DFT results

amorphous InGaZnO4 quenched at 3 K/ps, Ga atom (neighbours O at 1.83, 1.88, 1.88 and 1.88 Å; nearest metal In at 3.18 Å; 2.4 Å from the defect) at interstitial H (charge 0; as H on metal; nearest metals Zn at 1.8 Å, Ga at 2.1 Å, Ga at 2.4 Å, Ga at 2.6 Å and Ga at 3.3 Å) | HSE06 on r2SCAN geometries (remark: a learned potential made the glass; the structure isn't a minimum in HSE06; this form is never the stable one in HSE06) | net s spin on the atom (in its PAW sphere): -0.003 electrons | net p spin on the atom (in its PAW sphere): -0.005 electrons | net d spin on the atom (in its PAW sphere): 0.000 electrons